gas-phase dissociation ScCp2(SiH3) → ScCp2 + SiH3
functional: ωB97M-V//ωB97X-D3(BJ)
remark: not checked against measurements
BDE(0 K): 2.46 eV

gas-phase dissociation NbHEt4 → NbHEt3 + C2H5
functional: ωB97M-V//ωB97X-D3(BJ)
remark: not checked against measurements
BDE(0 K): 1.86 eV

the gas-phase dissociation MgH(NEt2) → Mg(NEt2) + H
functional: r²SCAN-D4//ωB97X-D3(BJ)
remark: not checked against measurements
BDE(0 K): 2.87 eV

the gas-phase dissociation PtCl2(PMe3) → PtCl2 + PMe3
functional: r²SCAN-D4//ωB97X-D3(BJ)
remark: not checked against measurements
BDE(0 K): 2.95 eV

gas-phase dissociation Co(CO)(NO)(NCMe) → Co(NO)(NCMe) + CO, NCMe: acetonitrile
functional: CCSD(T)//ωB97X-D3(BJ)
remark: not checked against measurements; some of this molecule's thresholds have a large triples correction
BDE(0 K): 1.38 eV

gas-phase Mn(CF3)(CO)4 fragmentation yielding Mn(CO)4 and CF3
functional: r²SCAN-D4//ωB97X-D3(BJ)
remark: not checked against measurements; a ground state's spin is unsure
BDE(0 K): 2.59 eV

gas-phase dissociation La(NEtMe)2(OH) → La(NEtMe)2 + OH
functional: r²SCAN-D4//ωB97X-D3(BJ)
remark: not checked against measurements
BDE(0 K): 5.09 eV

gas-phase dissociation LaCl2(NHtBu) → LaCl2 + NHtBu
functional: CCSD(T)//ωB97X-D3(BJ)
remark: not checked against measurements
BDE(0 K): 4.09 eV

gas-phase dissociation NbF4(NEtMe) → NbF3(NEtMe) + F
functional: PBE0-D3(BJ)//ωB97X-D3(BJ)
remark: not checked against measurements
BDE(0 K): 5.14 eV

the gas-phase dissociation Cu(hfac)2 → Cu(hfac) + hfac, hfac: hexafluoroacetylacetonato
functional: PBE0-D3(BJ)//ωB97X-D3(BJ)
remark: not checked against measurements
BDE(0 K): 3.32 eV

gas-phase dissociation AsH(OiPr)2 → AsH(OiPr) + OiPr
functional: CCSD(T)//ωB97X-D3(BJ)
remark: not checked against measurements
BDE(0 K): 3.28 eV

mono-pyridine adduct W(CO)5(py) dissociating in the gas phase to W(CO)5 and free pyridine, py: pyridine
functional: B2GP-PLYP-D3(BJ)//ωB97X-D3(BJ)
remark: not checked against measurements
BDE(0 K): 1.84 eV

gas-phase Mo(C2H4)(CO)3 fragmentation yielding Mo(C2H4)(CO)2 and CO
functional: CCSD(T)//ωB97X-D3(BJ)
remark: not checked against measurements
BDE(0 K): 1.84 eV

gas-phase dissociation ScEt2(OH) → ScEt(OH) + C2H5
functional: CCSD(T)//ωB97X-D3(BJ)
remark: not checked against measurements
BDE(0 K): 2.93 eV

gas-phase dissociation AsMe2(NiPr2) → AsMe2 + NiPr2
functional: ωB97M-V//ωB97X-D3(BJ)
remark: not checked against measurements
BDE(0 K): 2.36 eV

gas-phase SnF4(C2H4) fragmenting into SnF3(C2H4) and atomic fluorine
functional: CCSD(T)//ωB97X-D3(BJ)
remark: not checked against measurements
BDE(0 K): 4.65 eV